Computed values

Within HISS, Ca3ZnN (Pm-3m) is found to have a density of states N(E) averaged over approximately EF ± 0.4 eV of 0.387 states/eV per atom.